First-principles data

We ran PBEsol on monoclinic TiBaS$_{4}$ (C2/c) and found that its bulk modulus is 35 GPa. We ran r2SCAN+SOC on the point defect N$_{i}^{0}$ in rhombohedral Pd$_{2}$Te$_{3}$ (R-3) (40-atom simulation cell) and found that its density of states within about 0.4 eV of the Fermi level is 0.477 states/eV per atom. We ran HSE06 on orthorhombic In$_{3}$Ir$_{2}$TiZr$_{2}$ (010) (Amm2) (12.9 Å thick) and found that its computed band gap is 0.00 eV. When tetragonal YGeS (101) (P4/nmm) (17.2 Å thick) is calculated with HSE06, the computed band gap is 0.00 eV. We ran rev-vdW-DF2 on a freestanding sheet of rhombohedral Cr$_{3}$TiTe$_{8}$ (R-3m) (2-layer) and found that its density of states within about 0.2 eV of the Fermi level is 0.470 states/eV per atom, its spin polarisation near the Fermi level is 44.60 % and its largest spin moment on one atom is 2.634 μB. We ran WC on a neutral In vacancy (site 1 of 3) in In5GaN6 (R3) (24-atom cell) and found that its net spin moment of the cell is 3 μB and its largest spin moment on one atom is 0.779 μB. When half-Heusler IrTaGe (110) (8.4 Å thick) is calculated with HSE06, the computed smallest direct gap is 0.177 eV. When monoclinic Pt$_{4}$Co$_{3}$W$_{2}$ (C2/m) is calculated with PBEsol, the lattice constant a is 8.596 Å, the lattice constant b is 3.771 Å, the lattice constant c is 7.962 Å, the density is 18.10 g/cm³, the mean distance to the nearest neighbour is 2.568 Å and the β of the conventional cell is 109.6 °. When a sheet of SnPt2S2Se4 (C2/m) (2 layers) is calculated with optB86b-vdW, the ionization energy is 5.83 eV. We ran PBEsol on trigonal Ni$_{2}$Pd (10-10) (P-3m1) (4.5 Å thick) and found that its surface energy is 2.14 J/m2. When a neutral Ge-on-N antisite in Sc2GeN (R-3m) (28-atom cell, from the pure elements) is calculated with PET-OMat-S (machine-learned potential), the defect formation energy is 4.87 eV. We ran PBEsol on a neutral N interstitial in rock-salt HfC (Fm-3m) (54-atom cell, C-rich) and found that its defect formation energy is 2.98 eV. When a slab model of the (001) surface of RhSb (thickness ≈ 10 Å, Ge substituted for the outermost Sb) is calculated with PBEsol, the mean distance to the nearest neighbour is 2.535 Å, the height between the outermost atoms is 7.319 Å and the distance from a replaced site to the nearest atom of the rest of the film is 2.429 Å. We ran rev-vdW-DF2 on tetragonal Rh$_{2}$YB$_{2}$C (100) (I4/mmm) (9.4 Å thick) and found that its work function is 4.52 eV. We ran HSE06+D3 on a freestanding sheet of rhombohedral Y$_{2}$CBr$_{2}$ (R-3m) (3-layer) and found that its ionization energy is 6.20 eV. We ran r2SCAN on Re substituting for Cd in CdAs2 (I4122) (1 in 8) and found that its lattice constant a is 8.042 Å, its lattice constant c is 4.580 Å, its mean distance from the doped site to its 4 nearest neighbours is 2.458 Å and its change in volume per atom is -2.945 %. We ran r2SCAN+SOC on S substituting for Po in FrHPo (Amm2) (1 in 12) and found that its substitution energy is 0.20 eV. When the (001) surface of YAgSnTe3 (P21/m) (9.4 Å film) is calculated with r2SCAN, the ionization energy is 5.29 eV. When trigonal Cu$_{2}$MgSrSi$_{2}$ (P-3m1) is calculated with PBEsol, the density of states within about 0.4 eV of the Fermi level is 0.394 states/eV per atom. When cubic AlCuPtMn (110) (F-43m) (8.5 Å thick) is calculated with HSE06, the density of states within about 0.2 eV of the Fermi level is 0.338 states/eV per atom, the spin polarisation near the Fermi level is -2.24 % and the largest spin moment on one atom is 4.438 μB. When tetragonal Al$_{2}$Cu$_{5}$Ni (P4/mmm) is calculated with WC, the density of states within about 0.4 eV of the Fermi level is 0.374 states/eV per atom. When a slab model of the (101) surface of Ga$_{2}$PdSc$_{3}$ (thickness ≈ 9 Å, indexed as {310} in the underlying cubic cell, Pb substituted for the outermost Ga) is calculated with r2SCAN, the density of states within about 0.2 eV of the Fermi level is 0.669 states/eV per atom. When the point defect Zn$_{Cu}$ in orthorhombic dicalcium cuprate (Immm) (site fraction 1/5) is calculated with r2SCAN+D3(BJ), the density of states within about 0.4 eV of the Fermi level is 0.127 states/eV per atom. When orthorhombic InLiK$_{2}$As$_{2}$ (110) (Cmce) (9.9 Å thick) is calculated with HSE12s, the ionization energy is 3.77 eV. When Sb substituting for Ge in GeClBr (Pmn21) (1 in 8) is calculated with HLE16, the net spin moment of the cell is 0.998 μB and the largest spin moment on one atom is 0.401 μB. We ran HSE06 on hexagonal Al$_{2}$C (11-20) (P6$_{3}$/mmc) (9.3 Å thick) and found that its computed band gap is 0.46 eV. When the point defect Te$_{P}$ (next to 4 Al) in trigonal Al$_{5}$GaN$_{3}$P$_{3}$ (P3m1) (site fraction 1/12) is calculated with HSE06, the computed gap between filled and empty levels is 0.000 eV. We ran LDA on orthorhombic Sn$_{3}$Au$_{3}$K (010) (Pmmn) (11.5 Å thick) and found that its work function is 4.19 eV. When rhombohedral CaSb (11-20) (R3m) (7.2 Å thick) is calculated with HISS, the computed smallest direct gap is 0.523 eV. We ran r2SCAN on the point defect Sc$_{W}$ in a sheet of tungsten(IV) selenide (with 25% scandium) and found that its work function is 5.47 eV. When Ni substituting for Mn in LaMnO3 (Pnma) (1 in 8) is calculated with PBEsol, the substitution energy is 1.44 eV. We ran EAM (force field) on monoclinic CuAl$_{3}$Ti (Cm) (remark: doubtful: the cell and its end members may not have kept one structure) and found that its energy of mixing from TiCu4 and TiAl4 in the I4/m structure is -61.94 meV/atom.